Calculated properties

| Formula | Space group | Theory | Absolute value of eQV_zz/h at the manganese nucleus [MHz] | Highest pure quadrupole resonance frequency of manganese [MHz] |
|---|---|---|---|---|
| C10H12MnN2O6 | C2/c | r2SCAN+rVV10 | 9.96 | 2.99 |